Simulation summary

Compound  Symmetry  measured  Method  Calculated maximum gap around the Fermi energy [eV]  Calculated occupied-unoccupied gap [eV]
delafossite YCuO2  R-3m  YCuO2 (phase not stated): optical gap 3.5 eV  LDA  2.645  2.645